First-principles data

ZnSc3GaAl2O10 [No. 10] by r2SCAN => total magnetic moment per atom 0.00 μB/atom
YHfRe4 [P63mc] by r2SCAN => total magnetic moment per atom 0.00 μB/atom
KSc5O2 [No. 187] by r2SCAN (remark: the magnetic order is undecided) => total magnetic moment per atom 0.09 μB/atom
Hf10Ga3PbSnC6 [P3m1] by PBEsol => total magnetic moment per atom 0.00 μB/atom
Ti3C2Bi [No. 194] by r2SCAN+rVV10 => total magnetic moment per atom 0.00 μB/atom
La2Th3O [No. 12] by r2SCAN => total magnetic moment per atom 0.00 μB/atom
ZnAl2GeP4 [No. 82] by r2SCAN => total magnetic moment per atom 0.00 μB/atom
TlSn2F5 [No. 143] by r2SCAN => total magnetic moment per atom 0.00 μB/atom
HgMn6O13 [P-1] by r2SCAN+U (remark: the magnetic order is undecided) => total magnetic moment per atom 0.30 μB/atom
SmCo2RuB2 [No. 65] by r2SCAN (remark: 4f moments left out) => total magnetic moment per atom 0.00 μB/atom
Zr4SnB2N2 [No. 156] by r2SCAN => total magnetic moment per atom 0.00 μB/atom
Co5Ga4Te2 [R-3m] by r2SCAN => total magnetic moment per atom 0.00 μB/atom